First-principles data

WO₂ (P2₁/c) by PBEsol → mean distance between the tungsten site and the 7 closest atoms 2.065 Å
HfTiW₂Si₄ (Pm) by PBEsol → mean distance between the tungsten site and the 7 closest atoms 2.545 Å